Simulation summary

| Crystal | Symmetry | Theory | Calculated least direct gap [eV] | Calculated band gap with spin-orbit coupling [eV] |
|---|---|---|---|---|
| tetragonal Cu2InAlS4 | I-4, no. 82 | HSE | 2.08 | 2.06 |